Simulation summary

formula & symmetry & case & theory & remark & net spin on all the B atoms [electrons] & net spin on all the N atoms [electrons] \\
\hline
h-boron nitride & P6$_{3}$/mmc, #194 & Vac$_{B}$ center, at the measured lattice, charge 0, spin 1/2, about C2v symmetry & DFT-HSE06 & may be spin-contaminated & 0.02 & 0.98 \\